[MACE-MPA-0 (machine-learned potential)] Li2Ta2P3Cl3 (space group Amm2) (remark: doubtful: it relaxed to a cell whose proportions differ from the given one's by over 8%): compression modulus = 51 GPa
[PBEsol+D3] ordered GaSe0.5S0.5 (space group #186), -1% strain applied along the [1-100] axis: V/N = 22.3 Å³ per atom
[r2SCAN meta-GGA] TiNb2TaC4 (space group #10): formation energy = -0.83 eV/atom
[DFT (PBE)] CuPt-ordered In0.5Ga0.5P (space group #160), under biaxial strain of -3.6% in the (10-10) plane, other dimensions fixed: average nearest-neighbour interatomic distance = 2.371 angstrom, shortest bond length from Ga to its first coordination sphere = 2.315 angstrom, maximum distance from Ga to its first-shell neighbors = 2.417 angstrom
[CHGNet 0.3.0 (machine-learned potential)] ordered Ta0.125Nb0.875N (space group #25), +4.5% strain applied along the [010] axis: V/N = 11.0 Å³ per atom
[DFT (PBEsol)] NbCrSe2 (space group P-6m2), +2% biaxial strain in the (10-10) plane, other dimensions held (remark: not the ground state): degree of spin polarisation around EF = 36.25 %, average in-plane stress (σxx + σyy)/2 (tensile > 0) = 4.468 GPa
[DFT (PBE)] ordered In0.5Ga0.5Te (space group #23), +1.5% strain applied along the [100] axis (remark: doubtful: differences from other cells or methods may come from unequal k-meshes, smearings or other settings): calculated E_gap = 0.00 eV
[SevenNet-0 (machine-learned potential)] Y2Sc3InN6 (space group Cm): compression modulus = 175 GPa
[DFT (PBEsol)] LaGa2 (space group #191): calculated density = 6.686 g cm⁻³, average nearest-neighbour interatomic distance = 2.743 angstrom, unit-cell edge length a = 4.272 angstrom, unit-cell edge length c = 4.374 angstrom, mean distance d_avg of the 3 nearest atoms from the Ga site = 2.466 angstrom; vs measured: a = 4.32, c = 4.427 Å (C32)
[PET-OMat-S (machine-learned potential)] Na6CSe (space group R-3m): formation energy = 0.14 eV/atom
[r2SCAN meta-GGA] ZrWC2 (space group #123): V/N = 11.5 Å³ per atom
[PBE+D3(BJ)] MgSnO2 (space group #99), pressurized to 2 GPa: calculated E_gap = 1.16 eV